BaSrCaMoO₆ in F4̄3m | RPBE (remark: doubtful: it includes the strain energy of another functional's geometry) | ΔH_mix relative to Ba₂CaMoO₆ (Fm3̄m) and Sr₂CaMoO₆ (Fm3̄m): 3.048 meV atom⁻¹